First-principles data

* CuAgHgSiSeTe3 [P1]: r²SCAN (remark: without LO-TO splitting) top zone-centre optical mode 377 cm-1
* perovskite rubidium calcium hydride: DFT-LDA (remark: without LO-TO splitting) top zone-centre optical mode 1213 cm-1
* Ca2PCl [R-3m]: GGA-PBEsol (remark: without LO-TO splitting) top zone-centre optical mode 276 cm-1
* CaGe3S4 [Pm], (010)-plane biaxial strain: +1.2%: rVV10 (remark: without LO-TO splitting) top zone-centre optical mode 261 cm-1
* PbSn5S6 [C2/m]: MACE-MPA-0 (machine-learned potential) (remark: without LO-TO splitting) top zone-centre optical mode 231 cm-1
* MgPd5 [Cmmm], 3 GPa: r²SCAN (remark: without LO-TO splitting) top zone-centre optical mode 269 cm-1
* Au6LiAg [Cmmm], uniaxially strained by -1.5% along [010]: MACE-MPA-0 (machine-learned potential) (remark: without LO-TO splitting) top zone-centre optical mode 252 cm-1
* BeCd2O3 [Imm2], (001)-plane biaxial strain: -2.4%: GGA-PBEsol (remark: without LO-TO splitting) top zone-centre optical mode 756 cm-1